crystal; symmetry; case; method; remark; result
elementary step SiCl3OC(CH3)(CHC(CH3)(O))* → acac* + SiCl3* over the Co/Si-terminated CoSi(100) slab; -; acac: acetylacetonate; harmonic transition-state theory on r²SCAN+rVV10//rev-vdW-DF2; "the same calculation in rev-vdW-DF2 missed its lab check on barriers; a lower, chelated state may have been missed; only an estimate, as no saddle converged; the slab's lower magnetic state isn't used"; "log10 of the forward rate constant in s⁻¹ (200 °C) 4.5; log10 of the forward rate constant in s⁻¹ (300 °C) 6.0; log10 of the forward rate constant in s⁻¹ (400 °C) 7.1"
cobalt disilicide; Fm-3m; fluorite-type structure, under a constant hydrostatic pressure of 4 GPa, in shear on (001) along [110], other stresses relaxed, stress and strain counted from the hydrostatic state; r²SCAN; -; lowest phonon frequency (over a small supercell's wavevectors without the translations, negative if imaginary, at 10.5% shear strain) 0.57 THz
underdense amorphous InGaZnO4 of density 4.75 g/cm³; -; "H atom (neighbours Zn at 1.77 Å (which has 3 O), In at 1.88 Å (4 O); nearest O at 2.80 and 2.83 Å) at an O vacancy holding one H (charge 0; as H on metal; the missing O was bonded to 1 In, 1 Ga and 1 Zn; nearest metals In at 1.7 Å, Zn at 2.2 Å, Zn at 3.2 Å, In at 3.4 Å and Ga at 3.4 Å)"; r²SCAN; "a learned potential made the glass; this form is never the stable one in HSE06"; net s spin on the atom (in its PAW sphere) 0.007 electrons
copper; Fm-3m; [1-10] step on the (110) surface, vicinal model: unreconstructed (5 5 -1), single-height steps, terrace width = 8.9 Å; GGA-PBEsol; "rough, as it depends on the slab's thickness; such dipoles came out smaller than the few measured ones"; step dipole moment per period (positive if it lowers the work function) -0.016 D